| Compound | Symmetry | Theory | Remark | Result |
|---|---|---|---|---|
| Ir2GeSi | Fm-3m | DFT-PBEsol | doubtful: the cell is unstable against strain in DFT | elastic stiffness c11 47.61 GPa; elastic stiffness c12 345.8 GPa; elastic stiffness c44 64.53 GPa |
| tetragonal Ti2IrAl | No. 123 | DFT-PBEsol | doubtful: the cell is unstable against strain in DFT | elastic stiffness c11 132.8 GPa; elastic stiffness c12 225.6 GPa; elastic stiffness c13 137.7 GPa; elastic stiffness c33 225.7 GPa; elastic stiffness c44 76.22 GPa |
| tetragonal Na2HgS2 | No. 139 | DFT-PBEsol | doubtful: the cell is unstable against strain in DFT | elastic stiffness c11 43.51 GPa; elastic stiffness c12 15.36 GPa; elastic stiffness c13 7.36 GPa; elastic stiffness c33 72.58 GPa; elastic stiffness c44 -15.34 GPa |
| hexagonal ScAuC | No. 186 | PET-OMat-S (machine-learned potential) | - | elastic stiffness c11 145.8 GPa; elastic stiffness c12 147.1 GPa; elastic stiffness c13 74.70 GPa; elastic stiffness c33 121.8 GPa; elastic stiffness c44 55.28 GPa |